r2SCAN gives ordered Sc0.2Ga0.8N (I-4m2) a directionally averaged hole effective mass (harmonic mean) of 0.741 m0.
r2SCAN+D3(BJ) predicts that SrHfAs2O8 (P-3m1) has a directionally averaged hole effective mass (harmonic mean) of 2.330 m0.
r2SCAN+D3(BJ) gives C2O6SrZn (R-3) a directionally averaged hole effective mass (harmonic mean) of 2.690 m0.
PBEsol predicts that CsRbCa2As2 (P4mm) has a directionally averaged hole effective mass (harmonic mean) of 0.799 m0, a G_Hill of 11.06 GPa, an isotropic Young's modulus in the Voigt–Reuss–Hill (VRH) scheme of 28.48 GPa, an elastic stiffness coefficient c11 of 46.31 GPa and an elastic stiffness coefficient c12 of 6.28 GPa.
rVV10 predicts that ordered Hf0.25Ti0.25Zr0.5S0.5Se1.5 (P1) (remark: doubtful: the gap is so narrow that the bands may be inverted) has a directionally averaged hole effective mass (harmonic mean) of 0.428 m0.
r2SCAN gives Cd2MgSeTe2 (Cm) a directionally averaged hole effective mass (harmonic mean) of 0.322 m0.
SCAN gives HgInAlTe4 (I-4) a directionally averaged hole effective mass (harmonic mean) of 0.208 m0.
MVS gives ScIn2AlN4 (Amm2) (remark: doubtful) a directionally averaged hole effective mass (harmonic mean) of 1.203 m0.
AM05 predicts that BiBr3Cl3HgNa (P1) has a directionally averaged hole effective mass (harmonic mean) of 2.463 m0.
rVV10 predicts that ordered MgCl1.5Br0.5 (Pmm2) (remark: doubtful) has a directionally averaged hole effective mass (harmonic mean) of 1.791 m0.
r2SCAN predicts that O5Sc2Sn (Cmc21) has a directionally averaged hole effective mass (harmonic mean) of 4.502 m0.
GLLB-SC gives MgZn3Se2Te2 (Cm) a directionally averaged hole effective mass (harmonic mean) of 0.294 m0.